Crystal	Symmetry	Functional	Enthalpy of formation [eV atom⁻¹]
cubic SrGa2O4 (strontium gallium oxide)	Fd-3m	SevenNet-l3i5 (machine-learned potential)	-2.0
NaSrHgBi	F-43m	rev-vdW-DF2	-0.6